Computed values

Hf3Zr3GeSi2 [P-62m], +0.5% (11-20) biaxial strain
functional: PET-OMat-S (machine-learned potential)
ΔE vs. the undeformed cell: 0.565 meV atom⁻¹
average in-plane stress (σ_xx + σ_yy)/2 (tensile > 0): 0.940 GPa

zinc-blende GaN [F-43m], -2.4% strain along [110], no Poisson relaxation
functional: MACE-MPA-0 (machine-learned potential)
ΔE vs. the undeformed cell: 6.811 meV atom⁻¹
uniaxial tensile stress (negative in compression): -7.872 GPa

CO2-III [Cmce], +2.25% biaxial strain in the (010) plane, other dimensions held
functional: rVV10
ΔE vs. the undeformed cell: 0.935 meV atom⁻¹
average in-plane stress (σ_xx + σ_yy)/2 (tensile > 0): 0.442 GPa

Li4HF3 [Pm-3m], -0.75% uniaxial strain parallel to [111]
functional: DFT (r2SCAN)
ΔE vs. the undeformed cell: 0.435 meV atom⁻¹
uniaxial tensile stress (negative in compression): -1.436 GPa

FeSeO [P2_1/c], -1.2% (100) biaxial strain
functional: DFT (PBEsol)
ΔE vs. the undeformed cell: 4.490 meV atom⁻¹
average in-plane stress (σ_xx + σ_yy)/2 (tensile > 0): -5.131 GPa

Ag2CdGeTe4 [I-42m], -4.5% uniaxial strain along [100]
functional: DFT (PBEsol)
ΔE vs. the undeformed cell: 4.662 meV atom⁻¹
uniaxial tensile stress (negative in compression): -1.013 GPa

RbLiMoO4 [P31c], +1% (0001) biaxial strain
functional: MACE-MPA-0+D3(BJ) (machine-learned potential)
ΔE vs. the undeformed cell: 0.664 meV atom⁻¹
average in-plane stress (σ_xx + σ_yy)/2 (tensile > 0): 0.579 GPa

87R-SiC, +0.8% (0001) biaxial strain
functional: DFT (r2SCAN)
ΔE vs. the undeformed cell: 2.525 meV atom⁻¹
average in-plane stress (σ_xx + σ_yy)/2 (tensile > 0): 4.823 GPa

NiAgCu5 [R3m], +2% (0001) biaxial strain
functional: SevenNet-l3i5 (machine-learned potential)
ΔE vs. the undeformed cell: 6.907 meV atom⁻¹
average in-plane stress (σ_xx + σ_yy)/2 (tensile > 0): 4.246 GPa

TaN [P-62m], +2% uniaxial strain along [1-100]
functional: MACE-MPA-0 (machine-learned potential)
ΔE vs. the undeformed cell: 3.260 meV atom⁻¹
uniaxial tensile stress (negative in compression): 4.702 GPa

Ru2RhNi2Ga5 [R-3m], +0.5% uniaxial strain along [0001]
functional: PET-OMat-S (machine-learned potential)
ΔE vs. the undeformed cell: 0.191 meV atom⁻¹
uniaxial tensile stress (negative in compression): 0.912 GPa

Ag4Cd2SiGeS8 [Pm], -2% (001) biaxial strain
functional: SevenNet-0 (machine-learned potential)
ΔE vs. the undeformed cell: 2.983 meV atom⁻¹
average in-plane stress (σ_xx + σ_yy)/2 (tensile > 0): -0.983 GPa

tetragonal Mo2B, -1.5% (100) biaxial strain
functional: DFT (PBEsol)
ΔE vs. the undeformed cell: 9.563 meV atom⁻¹
average in-plane stress (σ_xx + σ_yy)/2 (tensile > 0): -8.560 GPa

As4Te3S3 [Cm], -1.2% biaxial strain in the (001) plane
functional: rev-vdW-DF2
ΔE vs. the undeformed cell: 1.663 meV atom⁻¹
average in-plane stress (σ_xx + σ_yy)/2 (tensile > 0): -0.880 GPa

CsKCu2C4 [P4/mmm], +1% (001) biaxial strain
functional: DFT (PBEsol)
ΔE vs. the undeformed cell: 0.458 meV atom⁻¹
average in-plane stress (σ_xx + σ_yy)/2 (tensile > 0): 0.390 GPa

MgV2O2F8 [C2/m], +1% biaxial strain in the (001) plane
functional: rev-vdW-DF2
ΔE vs. the undeformed cell: 0.335 meV atom⁻¹
average in-plane stress (σ_xx + σ_yy)/2 (tensile > 0): 0.745 GPa

MoAu5 [P2/m], -1.6% (001) biaxial strain
functional: EAM (force field)
ΔE vs. the undeformed cell: 1.959 meV atom⁻¹
average in-plane stress (σ_xx + σ_yy)/2 (tensile > 0): -1.206 GPa

Bi3SbSeTe5 [Pm], +0.5% (001) biaxial strain
functional: MACE-MPA-0+D3(BJ) (machine-learned potential)
ΔE vs. the undeformed cell: 0.272 meV atom⁻¹
average in-plane stress (σ_xx + σ_yy)/2 (tensile > 0): 0.267 GPa

HgGaCl4 [P-1], +2.4% uniaxial strain parallel to [100]
functional: DFT (LDA)
ΔE vs. the undeformed cell: 1.085 meV atom⁻¹
uniaxial tensile stress (negative in compression): 0.612 GPa

Cd4Zn4Se7Te [Pmm2], under +4.5% shear between [001] and [100]
functional: DFT (PBEsol)
ΔE vs. the undeformed cell: 4.488 meV atom⁻¹
shear stress: 1.229 GPa

WO3 [Pbcn], -2% biaxial strain in the (001) plane
functional: DFT (PBEsol)
ΔE vs. the undeformed cell: 3.210 meV atom⁻¹
average in-plane stress (σ_xx + σ_yy)/2 (tensile > 0): -1.174 GPa

Hf3ZrO8 [Amm2], +2% (001) biaxial strain
functional: DFT (r2SCAN)
ΔE vs. the undeformed cell: 16.18 meV atom⁻¹
average in-plane stress (σ_xx + σ_yy)/2 (tensile > 0): 11.30 GPa

BaLuAgS3 [Cmcm], +1% (001) biaxial strain
functional: MACE-MPA-0+D3(BJ) (machine-learned potential)
ΔE vs. the undeformed cell: 1.771 meV atom⁻¹
average in-plane stress (σ_xx + σ_yy)/2 (tensile > 0): 1.211 GPa

In4GaN5 [I4/m], -1.6% uniaxial strain along [100]
functional: MACE-MPA-0 (machine-learned potential)
ΔE vs. the undeformed cell: 2.148 meV atom⁻¹
uniaxial tensile stress (negative in compression): -3.549 GPa

Ni4Cu3 [I4/mmm], +1.5% (001) biaxial strain
functional: EAM (force field)
ΔE vs. the undeformed cell: 2.382 meV atom⁻¹
average in-plane stress (σ_xx + σ_yy)/2 (tensile > 0): 2.111 GPa

TiVN2 [C2/m], +1.5% strain along [001], no Poisson relaxation
functional: GFN1-xTB (tight binding)
ΔE vs. the undeformed cell: 1.992 meV atom⁻¹
uniaxial tensile stress (negative in compression): 3.880 GPa

K4Ta3NbO12 [Im-3m], -2% biaxial strain in the (111) plane
functional: DFT (PBEsol)
ΔE vs. the undeformed cell: 11.75 meV atom⁻¹
average in-plane stress (σ_xx + σ_yy)/2 (tensile > 0): -7.380 GPa

CH3F2NOS [P-1], -2% (100) biaxial strain
functional: MACE-MPA-0+D3(BJ) (machine-learned potential)
remark: doubtful: it relaxed to a cell whose proportions differ from the given one's by over 8%
ΔE vs. the undeformed cell: 0.768 meV atom⁻¹
average in-plane stress (σ_xx + σ_yy)/2 (tensile > 0): -0.525 GPa

HfSnO4 [Pmn21], +3% uniaxial strain along [001]
functional: PET-OMAD-S (machine-learned potential)
ΔE vs. the undeformed cell: 4.192 meV atom⁻¹
uniaxial tensile stress (negative in compression): 3.959 GPa

Si5Ge3Sn2 [Cm], +0.75% uniaxial strain parallel to [001]
functional: GFN1-xTB (tight binding)
ΔE vs. the undeformed cell: 0.487 meV atom⁻¹
uniaxial tensile stress (negative in compression): 0.849 GPa

tetragonal CaTiO3, -3% (001) biaxial strain
functional: PET-OMat-S (machine-learned potential)
ΔE vs. the undeformed cell: 20.43 meV atom⁻¹
average in-plane stress (σ_xx + σ_yy)/2 (tensile > 0): -9.965 GPa

Ga6AlAs6Sb [R3m], -3% (11-20) biaxial strain
functional: PET-OMat-S+D3(BJ) (machine-learned potential)
ΔE vs. the undeformed cell: 18.06 meV atom⁻¹
average in-plane stress (σ_xx + σ_yy)/2 (tensile > 0): -4.131 GPa